DFT results

orthorhombic BaIn₂Te₄ (space group #66)
functional: hybrid DFT (HSE06)
E_form: -0.95 eV per atom

rhombohedral BeZn₃TeS₃ (space group #160)
functional: DFT (PBEsol)
E_form: -0.70 eV per atom